{"compound": "Ti3WC2As2", "space_group": "P3m1", "method": "PBEsol", "remark": "doubtful", "phonon-limited basal-plane resistivity at 300 K [μΩ cm]": 32.14, "c-axis electron-phonon resistivity at 300 K [μΩ cm]": 30.02, "electron-phonon coupling constant λ": 0.140, "electron mean free path (EMFP) at 300 K [nm]": 13.77}
{"compound": "V3W5", "space_group": "P4/mmm", "method": "r2SCAN", "phonon-limited basal-plane resistivity at 300 K [μΩ cm]": 4.768, "c-axis electron-phonon resistivity at 300 K [μΩ cm]": 6.094, "electron-phonon coupling constant λ": 0.219, "electron mean free path (EMFP) at 300 K [nm]": 17.57}
{"compound": "rhombohedral La2RuZn3", "space_group": "No. 166", "method": "r2SCAN", "phonon-limited basal-plane resistivity at 300 K [μΩ cm]": 77.37, "c-axis electron-phonon resistivity at 300 K [μΩ cm]": 116.8, "electron-phonon coupling constant λ": 1.571, "electron mean free path (EMFP) at 300 K [nm]": 1.592}
{"compound": "tetragonal Ti4WRu3", "space_group": "No. 139", "method": "r2SCAN", "phonon-limited basal-plane resistivity at 300 K [μΩ cm]": 18.16, "c-axis electron-phonon resistivity at 300 K [μΩ cm]": 29.08, "electron-phonon coupling constant λ": 0.554, "electron mean free path (EMFP) at 300 K [nm]": 6.195}
{"compound": "Sr2AuAl", "space_group": "R3m", "method": "r2SCAN", "phonon-limited basal-plane resistivity at 300 K [μΩ cm]": 30.55, "c-axis electron-phonon resistivity at 300 K [μΩ cm]": 48.56, "electron-phonon coupling constant λ": 0.367, "electron mean free path (EMFP) at 300 K [nm]": 6.370}
{"compound": "rhombohedral BaLaTe2", "space_group": "No. 166", "method": "r2SCAN", "phonon-limited basal-plane resistivity at 300 K [μΩ cm]": 33.14, "c-axis electron-phonon resistivity at 300 K [μΩ cm]": 33.13, "electron-phonon coupling constant λ": 0.285, "electron mean free path (EMFP) at 300 K [nm]": 7.456}
{"compound": "rhombohedral VTiCN", "space_group": "No. 160", "method": "PBEsol", "phonon-limited basal-plane resistivity at 300 K [μΩ cm]": 27.29, "c-axis electron-phonon resistivity at 300 K [μΩ cm]": 39.09, "electron-phonon coupling constant λ": 0.629, "electron mean free path (EMFP) at 300 K [nm]": 3.259}
{"compound": "hexagonal ZnCu", "space_group": "No. 187", "method": "PBEsol", "phonon-limited basal-plane resistivity at 300 K [μΩ cm]": 4.513, "c-axis electron-phonon resistivity at 300 K [μΩ cm]": 3.349, "electron-phonon coupling constant λ": 0.281, "electron mean free path (EMFP) at 300 K [nm]": 19.93, "experimental value": "ZnCu (β, Pm-3m): resistivity 4 μΩ cm (298 K, ordered, approximate, read from composition curve); ZnCu (Pm-3m): resistivity 6 μΩ cm (298 K)"}
{"compound": "epsilon-titanium(II) oxide", "method": "PBEsol", "remark": "doubtful", "phonon-limited basal-plane resistivity at 300 K [μΩ cm]": 23.33, "c-axis electron-phonon resistivity at 300 K [μΩ cm]": 23.14, "electron-phonon coupling constant λ": 0.097, "electron mean free path (EMFP) at 300 K [nm]": 21.67, "experimental value": "TiO (NaCl type, Fm-3m): resistivity 300 μΩ cm (300 K); TiO (phase not stated): resistivity 170 μΩ cm"}
{"compound": "CaRuCoSi2", "space_group": "I-4m2", "method": "r2SCAN", "phonon-limited basal-plane resistivity at 300 K [μΩ cm]": 28.60, "c-axis electron-phonon resistivity at 300 K [μΩ cm]": 18.49, "electron-phonon coupling constant λ": 0.346, "electron mean free path (EMFP) at 300 K [nm]": 6.207}
{"compound": "rhombohedral Nb2TaMo4", "space_group": "No. 160", "method": "r2SCAN", "phonon-limited basal-plane resistivity at 300 K [μΩ cm]": 6.066, "c-axis electron-phonon resistivity at 300 K [μΩ cm]": 6.968, "electron-phonon coupling constant λ": 0.259, "electron mean free path (EMFP) at 300 K [nm]": 15.31}
{"compound": "hexagonal La3CuAl3Si2", "space_group": "No. 189", "method": "r2SCAN", "phonon-limited basal-plane resistivity at 300 K [μΩ cm]": 104.5, "c-axis electron-phonon resistivity at 300 K [μΩ cm]": 146.9, "electron-phonon coupling constant λ": 0.871, "electron mean free path (EMFP) at 300 K [nm]": 2.590}